monolayer H-MoTe2 on a polar monolayer of α-In2Se3, 2×2 on √3×√3 cells, rotated by 30°, the polar layer strained to fit, the polar layer's dipole away from H-MoTe2, which lies on its sixfold side / rev-vdW-DF2 (remark: not checked against measurements; rough, as the gap is nearly or fully closed) / valence band maximum with respect to the top-surface vacuum level -5.095 eV / E_C − E_vac,top -5.126 eV